* cesium potassium tin fluoride CsKSnF6 (space group P3m1): r²SCANh (remark: doubtful: it includes the strain energy of another functional's geometry) energy of mixing from K2SnF6 and Cs2SnF6 in the P-3m1 structure 19.07 meV/atom